Calculated properties

gas-phase oxidative addition Rh(EtCp) + Cl2 → Rh(EtCp)Cl2
functional: ωB97X-D3(BJ)
distance between the formerly bonded Cl atoms in the product: 3.27 Å
Cl–Cl Mayer bond order in the product (cleaved bond): 0.02
length of the shorter newly formed Rh–Cl bond in the product: 2.26 Å
rhodium–chlorine Mayer bond order, shorter new bond in the product: 0.88
rhodium–chlorine separation, longer new bond in the product: 2.27 Å
product Rh-Cl Mayer bond order, longer of the new bonds: 0.86